Calculations on hexagonal close-packed Al (biaxially strained by -2.4% in the (0001) plane) with DFT-PBE yield a unit cell dimension a of 2.788 Å, a unit cell dimension c of 4.823 Å, a mass density of 2.759 g/cc, a nearest-neighbor distance averaged over all atoms of 2.788 Å, a min. Al–1NN distance of 2.788 Å and a longest center-to-vertex distance in the Al coordination polyhedron of 2.899 Å. Experimentally, unstrained Al (cubic, Fm-3m) has a density of 2.702 g/cm³.

With PBE+U, we obtain for HgEu2Li2 [P4/mbm, #127] a unit cell dimension a of 7.530 Å and a unit cell dimension c of 5.218 Å.

Calculations on NbLiS3 [R-3, #148] (uniaxial [1-100] strain of +1.5%) with DFT-PBEsol yield a unit cell dimension a of 6.207 Å, a unit cell dimension c of 17.27 Å, a mass density of 3.423 g/cc, a nearest-neighbor distance averaged over all atoms of 2.368 Å, a min. S–1NN distance of 2.330 Å and a longest center-to-vertex distance in the S coordination polyhedron of 2.617 Å.

Calculations on NbHf2TiO8 [Pmmm, #47] (biaxially strained by -2.4% in the (100) plane) with DFT-PBEsol yield a unit cell dimension a of 3.171 Å, a lattice constant b of 6.551 Å, a unit cell dimension c of 6.581 Å, a mass density of 7.601 g/cc, a nearest-neighbor distance averaged over all atoms of 1.993 Å and a min. Hf–1NN distance of 2.006 Å.